DFT results

PBEsol+SOC gives ThOsH6 (space group R-3m) (at 2 GPa) a mean atomic volume of 8 Å³/atom.
HISS predicts that delta-WN (space group P-6m2) (+1.5% shear strain between [0001] and [1-100]) has a lowest Γ-point phonon frequency excluding acoustic modes (imaginary reported as negative) of 488.1 1/cm.
WC gives Rb$_2$NaInI$_2$Cl$_2$ (space group P2/m) (remark: doubtful: it includes the strain energy of another functional's geometry) an energy relative to the composition-weighted average of Rb$_2$NaInI$_4$ and Rb$_2$NaInCl$_4$ in their P2/m forms of 41.51 meV atom⁻¹.
r2SCAN meta-GGA predicts that Rh$_2$Fe$_3$ (space group I4/mmm) has an E$_{form}$ of -0.2 eV per atom.